Simulation summary

Calculations on cubic AgGeSb (#198) with HSE06 (remark: doubtful: this method may have relaxed the cell to another structure than the given one) yield a lowest optical phonon at the zone centre (negative if imaginary) of -34.19 cm⁻¹.